{"formula": "(100) ordered GaAs0.5Sb0.5 surface", "sg": "No. 31", "case": "10.4 Å thick", "xc": "hybrid DFT (HSE06)", "surface energy [J/m2]": 0.55}
{"formula": "(0001) SnAgCl3 surface", "sg": "No. 148", "case": "12.0 Å thick", "xc": "HSE12s", "ionization energy [eV]": 7.45}
{"formula": "GaB4P5", "sg": "No. 160", "case": "neutral V(B) (site 3 of 4), 40-atom supercell, elemental reference states", "xc": "hybrid DFT (HSE06)", "remark": "doubtful: it includes the strain energy of another functional's geometry", "formation energy [eV]": 4.05}
{"formula": "IrRb4O4", "sg": "No. 87", "xc": "DFT (r2SCAN)", "remark": "not the ground state; doubtful", "mean electron effective mass [m_e]": 3.87}
{"formula": "scheelite-type VScO4", "case": "Cu(V), substitution level 1/10", "xc": "WC", "net spin moment of the cell [μB]": 2, "largest spin moment on one atom [μB]": 0.344}
{"formula": "VPbAsO6", "sg": "No. 149", "xc": "DFT (PBEsol)", "lowest optical phonon at the zone centre (negative if imaginary) [cm⁻¹]": -126.8}
{"formula": "L12 CrPt3", "sg": "Pm-3m", "case": "Sn substituting for Pt, 1 in 24", "xc": "DFT (r2SCAN)", "density of states within about 0.4 eV of the Fermi level [states/eV per atom]": 0.955, "spin polarisation near the Fermi level [%]": 58.04, "largest spin moment on one atom [μB]": 3.221}
{"formula": "MnFrCl3", "sg": "No. 194", "xc": "DFT (r2SCAN)", "largest spin moment on one atom [μB]": 4.515}